PBEsol+SOC predicts that CoPt2Pd2 (I4/mmm) (at 15 GPa) has a D(E) averaged from about 0.2 eV below to about 0.2 eV above E<sub>F</sub> of 1.245 states/eV per atom, a highest spin moment of any atom of 1.800 μB and a maximum absolute m<sub>orb</sub> over all atomic sites of 0.048 μB.

DFT (PBEsol) predicts that tetragonal Cu<sub>8</sub>Ge (#139) (at a pressure of 10 GPa) has a volume per atom of 11 A^3/atom.

PET-OMAD-S+D3(BJ) (machine-learned potential) gives monoclinic C<sub>10</sub>H<sub>9</sub>NO<sub>2</sub> (#4) (at a pressure of 4 GPa) a min. optical phonon freq. at Γ (imag. as negative) of 42.28 cm-1.

DFT (PBEsol) predicts that monoclinic CuSn<sub>2</sub>Sb<sub>3</sub> (#9) has a volume per atom of 31 A^3/atom.

DFT (PBEsol) gives PtCo5Al6 (Cmmm) (at 8 GPa) a total magnetic moment per atom of 0.1 μB per atom.

hybrid DFT (HSE06) gives hexagonal aluminum diboride (#191) (+3% strain applied along the [11-20] axis) a volume per atom of 9 A^3/atom.

DD-r2SCANH predicts that triclinic InPS<sub>2</sub>Se<sub>2</sub> (#1) has a calculated lowest direct bandgap of 3.395 eV.

AM05 gives tetragonal TiIr (#123) (ε = +1.6% along [110], all other strain components zero) a D(E) averaged from about 0.2 eV below to about 0.2 eV above E<sub>F</sub> of 1.000 states/eV per atom and an average Fermi velocity of 4.132 10⁵ m/s.

DFT (PBEsol) gives rhombohedral CoAg<sub>6</sub> (#166) a ΔH<sub>f</sub> of 0.2 eV per atom.

rev-vdW-DF2 gives orthorhombic V<sub>2</sub>SSe<sub>3</sub> (#31) ((001) biaxial strain, ε = +1.5%) (remark: doubtful: the average over energy may be far from the value at the Fermi level itself, and can even change the other way) a D(E) averaged from about 0.4 eV below to about 0.4 eV above E<sub>F</sub> of 0.652 states/eV per atom.

PBEsol+DMFT gives tetragonal WRuNi<sub>2</sub>Ge<sub>2</sub> (#99) a largest persistent d-electron local moment in the paramagnet of 0.392 μB, a largest unscreened (instantaneous) d-shell local moment of 1.524 μB and a quasiparticle mass renormalisation of 1.353.

DFT (LDA) predicts that tetragonal magnesium titanate (#99) (remark: doubtful) has an effective mass of electrons of 0.83 m₀.

PET-OMAD-S (machine-learned potential) predicts that rhombohedral Cd<sub>2</sub>PCl (#160) has a volume per atom of 27 A^3/atom.

DFT (r2SCAN) predicts that monoclinic In<sub>2</sub>Ga<sub>3</sub>P<sub>5</sub> (#8) (-2.4% strain applied along the [010] axis) has a volume per atom of 22 A^3/atom.

MACE-MPA-0 (machine-learned potential) predicts that tetragonal TaCoGe (#93) has an incompressibility of 158 GPa.

RPA@r2SCAN predicts that SiTe (Cmc21) (started as Cmc21) has a ΔH<sub>f</sub> of 0.0 eV per atom.

PBEsol+DMFT predicts that A15 niobium-tin (#223) has a largest persistent d-electron local moment in the paramagnet of 0.182 μB, a largest unscreened (instantaneous) d-shell local moment of 1.746 μB and a quasiparticle mass renormalisation of 1.137.

SCAN gives tetragonal LaLuN<sub>2</sub> (#123) a D(E) averaged from about 0.2 eV below to about 0.2 eV above E<sub>F</sub> of 0.043 states/eV per atom.

hybrid DFT (HSE06) predicts that hexagonal Sr<sub>2</sub>Au<sub>2</sub>AsSb (#187) (remark: doubtful: it includes the strain energy of another functional's geometry) has a ΔH<sub>f</sub> of -1.0 eV per atom.

MACE-MPA-0 (machine-learned potential) predicts that monoclinic CdSn<sub>5</sub>Te<sub>6</sub> (#12) ((001) biaxial strain, ε = +1%) has a strain energy per atom of 1.051 meV atom⁻¹ and a mean in-plane stress σ<sub>∥</sub> (positive = tensile) of 0.521 GPa.

DFT (PBEsol) predicts that orthorhombic Ag<sub>2</sub>AuCu<sub>5</sub> (#38) has a D(E) averaged from about 0.2 eV below to about 0.2 eV above E<sub>F</sub> of 0.283 states/eV per atom.

DFT (PBEsol) gives monoclinic VCrB<sub>2</sub> (#6) a calculated energy gap of 0.0 eV.

DFT (r2SCAN) predicts that hexagonal IrCu<sub>11</sub> (#189) (under biaxial strain of +3% in the (11-20) plane, other dimensions fixed) has a mean distance to the closest neighbouring atom of 2.564 Å, a minimum distance from Ir to its nearest neighbors of 2.577 Å and a longest center-to-vertex distance in the Ir coordination polyhedron of 2.647 Å.

r2SCAN+SOC gives SrCa3Cu4 (P3m1) a D(E) averaged from about 0.2 eV below to about 0.2 eV above E<sub>F</sub> of 0.519 states/eV per atom.